{"compound": "bilayer of GaSe-type Ga2SSe (Se-Ga-Ga-S from the bottom) on SnS2 in AbC CaaC stacking", "system": "registry given bottom first, anions in caps, strained to a shared lattice constant a", "method": "optB86b-vdW", "remark": "not checked against measurements; sensitive to the choice of valence shells", "energy relative to AbC AbbA stacking [meV per unit cell]": 74.92, "interlayer distance between facing atomic planes [angstrom]": 3.761}
{"compound": "iridium (Ir)", "space_group": "Fm-3m", "system": "random distribution of W on the Ir sublattice, 12.0 defects per 100 lattice sites", "method": "GGA-PBEsol", "typical W–W NN distance [angstrom]": 2.83, "typical nearest-neighbor distance from W to Ir [angstrom]": 2.66, "typical Ir–Ir NN distance [angstrom]": 2.69}
{"compound": "o-Hf0.5Zr0.5O2(100) on a-SiO2", "system": "Zr atom (bonded to 6 O at 2.07 to 2.28 Å; 2.2 Å from the defect's centre; 4.0 Å into the orthorhombic Hf0.5Zr0.5O2 from the interface) at an O vacancy (charge +1; spin moment 1 μB; 4.5 Å into the orthorhombic Hf0.5Zr0.5O2 from the interface) in a stack", "method": "PBEsol ΔSCF on HSE06 geometries", "remark": "atoms' shifts narrowly missed their lab check; one small model of the interface; the alloy is an ordered stand-in; includes a move of the unpaired electrons, which photoemission may not show", "Zr 3d chemical shift due to final-state effects, relative to the same atom in the defect-free system [eV]": -0.54}
{"compound": "wet-etch step in which HF in water breaks the Si-C bond of the SiC or SiCO model cluster SiF3-CH2CH2SiH3", "system": "3 extra explicit H2O, [etchant] = 1 M, associative pathway", "method": "ωB97M-V/SMD//B3LYP-D4", "remark": "this method missed its lab check; the change with temperature is unreliable", "Gibbs free energy of activation ΔG‡ at 80 °C for the greatest climb from the reactants or any previously reached minimum [kJ/mol]": 146.5, "log10(k_Eyring/s⁻¹) per bond at 80 °C with 1 mol/L etchant": -8.8}